First-principles data

the reaction Rh(acac)3* → Rh(acac)2* + acac* on Rh(111) precovered with 2.5 CH3 per nm² (1.57 nm² cell, acac: acetylacetonate) was studied in harmonic transition-state theory on rev-vdW-DF2 (remark: this method missed its lab check on clean surfaces' barriers; the layer rearranges into a higher form than its reference, and a lower one may exist; the search may have missed a lower arrangement of the layer; any barrier to entering the layer is left out; DFT didn't follow the whole path; the saddle is mainly another motion than the bond's breaking; may be too fast, as any rise to the separated fragments isn't counted), where its log10 of the reactive sticking probability at 300 °C, assuming no blocking by the layer equals 0.0. Within harmonic transition-state theory on RPBE//rev-vdW-DF2, Mo(N(CH₃)₂)4* → Mo(CH₃NCH₂)(N(CH₃)₂)3* + H* on Si-precovered Mo(110) (14.3 Si/nm²) (surface cell area 1.75 nm²) is found to have a common logarithm of the reaction probability per molecule striking the surface from the gas at 300 °C of -11.4. Within harmonic transition-state theory on RPBE//rev-vdW-DF2, the reaction TiBr4* → TiBr3* + Br* on Si-terminated C54-TiSi2(111) precovered with 8.8 Br per nm² (surface cell area 1.36 nm²) (remark: the layer has a lower arrangement that the search missed; the barrier may be too high, as the path starts above the reactants' lowest state; the surface itself rearranges; the layer rearranges into a higher form than its reference, and a lower one may exist; the search may have missed a lower arrangement of the layer; may include a further rebuilding of the surface; the layer is metastable; DFT didn't follow the whole path; may be too fast, as any rise to the separated fragments isn't counted) is found to have a log10 of the reactive sticking probability at 300 °C, assuming no blocking by the layer of -41.4. Within harmonic transition-state theory on optB88-vdW//rev-vdW-DF2, the reaction Ir(EtCp)(cod)* → Ir(cyclo[C(CHCH3)CHCHCHCH])(cod)* + H* on Ir(111) precovered with 3.7 NH per nm² (1.61 nm² cell, cod: 1,5-cyclooctadiene) (remark: the same calculation in rev-vdW-DF2 missed its lab check on clean surfaces' barriers; the search may have missed a lower arrangement of the layer; any barrier to entering the layer is left out; may be too fast, as any rise to the separated fragments isn't counted) is found to have a log10 of the reactive sticking probability at 300 °C, assuming no blocking by the layer of -2.9. the surface reaction RuO₃_ads → RuO₂_ads + O_ads on Ru(0001) with 5.9 × 10¹⁴ cm⁻² of preadsorbed I (surface cell area 1.02 nm²) was studied in harmonic transition-state theory on r2SCAN+rVV10//rev-vdW-DF2 (remark: the same calculation in rev-vdW-DF2 missed its lab check on clean surfaces' barriers; the saddle has no imaginary mode on a rigid slab; any barrier to entering the layer is left out), where its log10 of the reactive sticking probability at 300 °C, assuming no blocking by the layer equals 0.0. the reaction Ni(iPr-amd)2* → Ni(CH3CH(CH3)NC(CH3)NC(CH3)CH3)(iPr-amd)* + H* on Al/Ni-terminated NiAl(110) precovered with 0.6 iPr-amd per nm² (1.64 nm² cell, iPr-amd: N,N'-diisopropylacetamidinate) was studied in harmonic transition-state theory on RPBE//rev-vdW-DF2 (remark: may be too fast, as any rise to the separated fragments isn't counted), where its log10 of the reactive sticking probability at 300 °C, assuming no blocking by the layer equals -27.6. iodine transfer from adsorbed SiI₄ to the Si-terminated TiSi(210) surface (b < c < a setting) to form adsorbed SiI₃ was studied in harmonic transition-state theory on optB88-vdW//rev-vdW-DF2 (remark: the same calculation in rev-vdW-DF2 missed its lab check on barriers; it probably has a faster way to split), where its common logarithm of the reaction probability per molecule striking the surface from the gas at 300 °C equals 0.0. the reaction Cu(hfac)2* → Cu(CF3C(O)CC(CF3)O)(hfac)* + H* on Al-terminated θ-CuAl2(001) precovered with 0.5 hfac per nm² (1.83 nm² cell, hfac: hexafluoroacetylacetonate) was studied in harmonic transition-state theory on r2SCAN+rVV10//rev-vdW-DF2 (remark: the same calculation in rev-vdW-DF2 missed its lab check on clean surfaces' barriers; the surface itself rearranges; may be too fast, as any rise to the separated fragments isn't counted), where its log10 of the reactive sticking probability at 300 °C, assuming no blocking by the layer equals 0.0. the decomposition of MoOCl₄* to MoOCl₃* + Cl* over silicon-terminated tetragonal MoSi₂(112) with preadsorbed oxygen (12.1 atoms/nm²) (surface cell area 1.24 nm²) was studied in harmonic transition-state theory on optB88-vdW//rev-vdW-DF2 (remark: the same calculation in rev-vdW-DF2 missed its lab check on clean surfaces' barriers; the layer has a lower arrangement that the search missed; the surface itself rearranges; may include a further rebuilding of the surface; any barrier to entering the layer is left out), where its log10 of the reactive sticking probability at 300 °C, assuming no blocking by the layer equals 0.0. Within harmonic transition-state theory on RPBE//rev-vdW-DF2, the reaction Ru(acac)3* → Ru(acac)2* + acac* on Al-terminated RuAl(100) precovered with 1.2 acac per nm² (1.61 nm² cell, acac: acetylacetonate) (remark: the path may rise further; any barrier to entering the layer is left out; only an estimate, as no saddle converged; may be too fast, as any rise to the separated fragments isn't counted) is found to have a log10 of the reactive sticking probability at 300 °C, assuming no blocking by the layer of -7.2. the reaction Ir(acac)(CO)2* → Ir(acac)(CO)* + CO* on Si-terminated IrSi(011) (axes b < a < c) precovered with 6.4 Cl per nm² (1.57 nm² cell, acac: acetylacetonate) was studied in harmonic transition-state theory on RPBE//rev-vdW-DF2 (remark: the surface itself rearranges; the layer rearranges into a higher form than its reference, and a lower one may exist; may be too fast, as any rise to the separated fragments isn't counted), where its log10 of the reactive sticking probability at 300 °C, assuming no blocking by the layer equals -25.4. Within harmonic transition-state theory on r2SCAN+rVV10//rev-vdW-DF2, the reaction HCl* → Cl* + H* on Si-terminated CoSi2(111) precovered with 8.1 Cl per nm² (surface cell area 1.12 nm²) (remark: the same calculation in rev-vdW-DF2 missed its lab check on clean surfaces' barriers; the barrier may be too high, as the path starts above the reactants' lowest state; the surface itself rearranges) is found to have a log10 of the reactive sticking probability at 300 °C, assuming no blocking by the layer of -17.0.